bare α-quartz SiO2(0001), closed by siloxane bridges, gain peak (mostly the antisymmetric C-H stretch of CH3 bonded to C) in the infrared difference spectrum (after less before, reacting groups only, field normal to the surface, 20 cm-1 line width) of the step Hf(NEtMe)4 → Hf(NEtMe)3* + NEtMe*, in-plane cell area of 1.4 nm² | r2SCAN+rVV10 (remark: such values missed their lab check in r2SCAN+rVV10; the product may have lower forms) | harmonic frequency 3094 1/cm